## SrMg14FeO16 (strontium magnesium iron oxide) (space group Pmmm), absolute temperature 300 K
r2SCAN+U results
phonon frequency below which 50% of the heat is carried for a grain size of 100 nm: 175 cm^-1
phonon frequency below which 90% of the heat is carried for a grain size of 100 nm: 443 cm^-1